Calculated properties

According to DFT-PBEsol, W3NbGeSi7 [P4mm] (remark: without LO-TO splitting) has a highest phonon wavenumber at q = 0 (without LO–TO splitting) of 444 cm-1.
According to DFT-r2SCAN, HfNiCuIn [F-43m] (remark: without LO-TO splitting) has a highest phonon wavenumber at q = 0 (without LO–TO splitting) of 183 cm-1.
At the DFT-HSE06 level, ScInSnAl [Pmmm] (remark: without LO-TO splitting) shows a highest phonon wavenumber at q = 0 (without LO–TO splitting) of 230 cm-1.
According to DFT-r2SCAN, YAuSe<sub>2</sub> [R-3m] (remark: without LO-TO splitting) has a highest phonon wavenumber at q = 0 (without LO–TO splitting) of 254 cm-1.